We ran HSE06 on GeHg2Te4 (I-4) (under biaxial strain of -2% in the (100) plane) and found that its cell parameter along the c axis is 12.11 Å, its theoretical density is 7.124 g/cm^3, its ⟨dNN⟩ is 2.671 Å, its smallest first-neighbour distance of tellurium is 2.599 Å, its maximum distance from Te to its first-shell neighbors is 2.861 Å and its out-of-plane strain normal to (100) is 1.964 %.
We ran PBEsol on Cs4CdBi2Cl12 (R-3m) and found that its volume is 32.0 A^3/atom.
When N3Zr4 (R3m) (under biaxial strain of +1.6% in the (0001) plane) is calculated with WC (remark: doubtful: the average over energy may be far from the value at the Fermi level itself, and can even change the other way), the N(E) within ~0.2 eV of EF is 0.670 states/eV per atom.
When MgTiF6 (Fm-3m) is calculated with LDA+U (remark: doubtful), the hole effective mass (harmonic mean over directions) is 2.975 m0.